Computed values

According to HSE03, Sr2InVO6 (P4/mmm) (on the lattice of Ba2InVO6) has a computed band gap of 0.00 eV. At the GGA-PBE level, Al2GaBN4 (Pm, #6) shows a reciprocal of the direction-averaged inverse hole effective mass of 0.679 mₑ. At the PBE0@PBE level, SiGe (R-3m) shows a computed band gap of 1.54 eV. In experiments on Si0.5Ge0.5 (alloy, amorphous), the optical gap is 1.45 eV (film, hydrogenated a-Si,Ge:H, about 50 at.% Ge, glow discharge, Tauc plot). According to LDA, TiS2 (P-3m1, #164) (remark: doubtful: it includes the strain energy of another functional's geometry) has an E − E(Fd-3m) of -24.79 meV atom⁻¹. According to SevenNet-l3i5 (machine-learned potential), Al2NP (P3m1, #156) has a lowest q = 0 optical phonon frequency ν_opt (minus sign if imaginary) of 143.3 cm-1. At the rev-vdW-DF2 level, Cd3SnSe2Te2 (P4mm, #99) (+1.6% strain applied along the [110] axis) shows an average DOS within approximately ±0.2 eV of the Fermi level of 0.263 states/eV per atom, an E_strain of 1.479 meV atom⁻¹ and a σ (uniaxial, tension positive) of 1.238 GPa. According to PET-OMAD-S (machine-learned potential), AlGa2As3 (P3m1, #156) has a volume per atom of 22.8 A^3/atom. At the GGA-PBEsol level, Ni3MnO4 (P2/m, #10) ((001) biaxial strain, ε_∥ = +2%, ε_⊥ = 0) shows an average DOS within approximately ±0.4 eV of the Fermi level of 0.420 states/eV per atom, an E_strain of 9.737 meV atom⁻¹ and an average in-plane stress (tensile positive) of 8.194 GPa.